First-principles data

compound & case & functional & remark & result \\
\hline
methyl-terminated OSG (SiCOH) with Me/Si ≈ 0.67 (Si$_{27}$C$_{18}$O$_{45}$H$_{54}$ cell) & one CH4 molecule & transition-state theory on rev-vdW-DF2 on r2SCAN+rVV10 geometries & not checked against measurements; the glass is a bond-switching model; uncertain by an order of magnitude or more; a real film may be far more permeable; in some cells the gas only turns or shifts at the saddle, or one of the path's saddles is unconfirmed, so the barrier may be too low, or a lower path may be missing, or the top is approximate, as no saddle converged, or what the saddle joins is unconfirmed, or the barrier is only a lower bound for its path & log10 permeability in mol/(m s Pa) at 25 °C (dilute-gas limit, median of 5 cells) -19.4; log10 permeability in mol/(m s Pa) at 200 °C (dilute-gas limit, median of 5 cells) -17.4; log10 permeability in mol/(m s Pa) at 400 °C (dilute-gas limit, median of 5 cells) -16.4 \\
amorphous phase of SiO$_{2}$ & one H2O molecule, bottleneck of one cell, ring = 11 Si + 11 O, d(bottleneck center–nearest atom) = 2.18 Å in the unperturbed host, guest–host d$_{min}$ = 1.71 Å for H···O & transition-state theory on r2SCAN+rVV10 & this method missed its lab check on average over such films; a learned potential made the glass; may hold only below about 10^5 Pa; a lower path may be missing; the top is approximate, as no saddle converged; uncertain by an order of magnitude or more; a real film may be far more permeable & log10 of that cell's dilute-gas permeability in mol/(m s Pa) at 25 °C -18.7 \\
sp²-hybridized amorphous BN & one Ar atom, bottleneck of one cell, ring atoms: 8 B and 8 N, center to nearest atom of unperturbed glass: 2.03 Å, shortest contact: 2.45 Å for Ar–B & transition-state theory on r2SCAN+rVV10 & not checked against measurements; the glass is a bond-switching model; uncertain by an order of magnitude or more; a real film may be far more permeable & log10 of that cell's dilute-gas permeability in mol/(m s Pa) at 25 °C -48.3; log10 of that cell's dilute-gas permeability in mol/(m s Pa) at 200 °C -35.7; log10 of that cell's dilute-gas permeability in mol/(m s Pa) at 400 °C -29.3 \\
amorphous phase of Si$_{4}$O$_{5}$N$_{2}$ & one CO molecule, at the bottleneck of one cell, ring of 7 Si, 1 N and 6 O atoms, centered 2 Å from the nearest atom of the unperturbed glass, shortest contact C–N 2.20 Å & transition-state theory on r2SCAN+rVV10 & not checked against measurements; a learned potential made the glass; for the intact gas, which may also react with the glass; uncertain by an order of magnitude or more; a real film may be far more permeable & log10 of that cell's dilute-gas permeability in mol/(m s Pa) at 25 °C -57.7; log10 of that cell's dilute-gas permeability in mol/(m s Pa) at 200 °C -42.2; log10 of that cell's dilute-gas permeability in mol/(m s Pa) at 400 °C -34.4; log10 of that cell's dilute-gas permeability in mol/(m s Pa) at 900 °C -26.3 \\
OH-containing amorphous SiO$_{2}$ (OH/Si molar ratio 1/6, cell composition Si$_{36}$O$_{75}$H$_{6}$) & one H2O molecule & transition-state theory on r2SCAN+rVV10 & not checked against measurements; the glass is a bond-switching model; uncertain by an order of magnitude or more; a real film may be far more permeable; in some cells a lower path may be missing & log10 permeability in mol/(m s Pa) at 200 °C (dilute-gas limit, median of 5 cells) -17.6; log10 permeability in mol/(m s Pa) at 400 °C (dilute-gas limit, median of 5 cells) -17.0 \\
hydrogenated amorphous silicon (a-Si:H) containing 10% hydrogen (H$_{12}$Si$_{108}$ supercell) & one Ar atom & transition-state theory on PBE0-D3(BJ) on r2SCAN+rVV10 geometries & not checked against measurements; a learned potential made the glass; uncertain by an order of magnitude or more; a real film may be far more permeable & log10 permeability in mol/(m s Pa) at 25 °C (dilute-gas limit, median of 5 cells) -80.2; log10 permeability in mol/(m s Pa) at 200 °C (dilute-gas limit, median of 5 cells) -55.8; log10 permeability in mol/(m s Pa) at 400 °C (dilute-gas limit, median of 5 cells) -43.5 \\
hydrogenated amorphous silicon nitride (a-SiN:H, 20 at.% H, Si$_{44}$N$_{62}$H$_{26}$ supercell) & one H2 molecule, diffusion bottleneck in a single cell, Si6N6 ring, centred 1.23 Å from the closest atom of the pristine glass, closest contact H···H at 1.65 Å & transition-state theory on r2SCAN+rVV10 & not checked against measurements; the glass is a bond-switching model; uncertain by an order of magnitude or more; a real film may be far more permeable & log10 of that cell's dilute-gas permeability in mol/(m s Pa) at 25 °C -41.7; log10 of that cell's dilute-gas permeability in mol/(m s Pa) at 200 °C -31.2; log10 of that cell's dilute-gas permeability in mol/(m s Pa) at 400 °C -25.8 \\